Computed values

formula; space group; case; functional; remark; result
Sr3AsBi; Pmmn; -; DFT (PBEsol); -; "transverse speed of sound in a polycrystal 1.980 km/s; elastic Debye temperature 199.7 K"
PdNi2Ga; P4/mmm; +1.6% biaxial strain parallel to (110), zero out-of-plane strain; HSEsol; -; theoretical band gap 0.00 eV
Cd2Si2P3Bi; C2; -; DFT-LDA; -; hole mass (harmonic mean over directions) 0.145 m_e
Ba2CuO3; Immm; uniaxially strained by -0.5% along [001]; PBEsol+DMFT; -; theoretical band gap 0.00 eV
Sb2TlO4F; C2/m; -; DFT (PBEsol); -; volume 14.1 Å³ per atom
InAl3Sb2As2; R3m; -; vdW-DF2; without LO-TO splitting; top optical phonon 325 cm⁻¹
Na2PdClBr3; Amm2; -; r2SCAN+SOC; -; mean electron mass 0.64 electron masses
SrCaAl4O8; Pm; -; rigid-ion Morse (force field); -; "shear modulus (Hill average) 70.17 GPa; Young's modulus (Hill average) 184.0 GPa; highest zone-centre vibration of the computed cell 830.0 cm⁻¹; energy of mixing from CaAl2O4 and SrAl2O4 in the P21/m structure 10.32 meV/atom; Poisson's ratio (Hill average) 0.311; longitudinal speed of sound in a polycrystal 7.958 km/s"